Computed values

Ga2CaSr (space group #38) / GGA-PBEsol / lattice constant a: 4.425 Å / lattice constant b: 4.094 Å / lattice constant c: 12.02 Å / density: 4.074 g/cm³ / mean distance to the nearest neighbour: 2.931 Å
SnNi3 (space group #139), -1% biaxial strain parallel to (110) / r²SCAN / lattice constant a: 3.775 Å / lattice constant c: 6.990 Å / density: 9.833 g/cm³ / mean distance to the nearest neighbour: 2.572 Å / shortest distance from Sn to its first shell of neighbours: 2.572 Å / longest distance from Sn to its first shell of neighbours: 2.697 Å
SnCdAg2STe3 (space group #8) / r²SCAN / lattice constant a: 8.780 Å / lattice constant b: 8.970 Å / lattice constant c: 7.689 Å / density: 5.713 g/cm³ / mean distance to the nearest neighbour: 2.617 Å / β of the conventional cell: 124.2 °
MoNbSeTe3 (space group #156), +1.5% biaxial strain parallel to (0001) / r2SCAN+rVV10 / lattice constant a: 3.616 Å / lattice constant c: 13.75 Å / density: 6.940 g/cm³ / mean distance to the nearest neighbour: 2.708 Å / shortest distance from Nb to its first shell of neighbours: 2.614 Å / longest distance from Nb to its first shell of neighbours: 2.819 Å
Cr2Ta2C3 (space group C2/m), +3% biaxial strain in the (010) plane / r²SCAN / lattice constant a: 10.64 Å / lattice constant b: 2.976 Å / lattice constant c: 5.303 Å / density: 10.53 g/cm³ / mean distance to the nearest neighbour: 2.046 Å / shortest distance from Cr to its first shell of neighbours: 1.970 Å
SrBa (space group #65) / r²SCAN / lattice constant a: 5.024 Å / lattice constant b: 6.901 Å / lattice constant c: 6.911 Å / density: 3.118 g/cm³ / mean distance to the nearest neighbour: 4.268 Å
PdCo2Mn (space group #99) / r²SCAN / lattice constant a: 2.792 Å / lattice constant c: 6.580 Å / density: 9.037 g/cm³ / mean distance to the nearest neighbour: 2.488 Å / shortest distance from Co to its first shell of neighbours: 2.364 Å / longest distance from Co to its first shell of neighbours: 2.957 Å
Ni3Pt (space group #166) / r²SCAN / lattice constant a: 2.613 Å / lattice constant c: 24.66 Å / density: 12.68 g/cm³ / mean distance to the nearest neighbour: 2.495 Å
TeO2 (space group #43) / HSE / lattice constant a: 8.244 Å / lattice constant b: 10.34 Å / lattice constant c: 4.559 Å / density: 5.458 g/cm³ / mean distance to the nearest neighbour: 1.871 Å / shortest distance from O to its first shell of neighbours: 1.871 Å [experiment: TeO2 (P41212): density = 5.9 g/cm³]
VCuAg2Te4 (space group #111) / r²SCAN / lattice constant a: 6.364 Å / lattice constant c: 5.976 Å / density: 5.767 g/cm³ / mean distance to the nearest neighbour: 2.593 Å
Hf3Se5Te (space group #146) / HSE06+D3 / lattice constant a: 6.528 Å / lattice constant c: 19.42 Å / density: 7.353 g/cm³ / mean distance to the nearest neighbour: 2.680 Å / mean distance from Se to its 3 nearest neighbours: 2.660 Å
AlB2-type HfB2 (space group #191) / r²SCAN / lattice constant a: 3.136 Å / lattice constant c: 3.481 Å / density: 11.21 g/cm³ / mean distance to the nearest neighbour: 2.044 Å / shortest distance from B to its first shell of neighbours: 1.811 Å / longest distance from B to its first shell of neighbours: 1.811 Å [experiment: a = 3.142, c = 3.477 Å (AlB2 type), density = 11.01 g/cm³]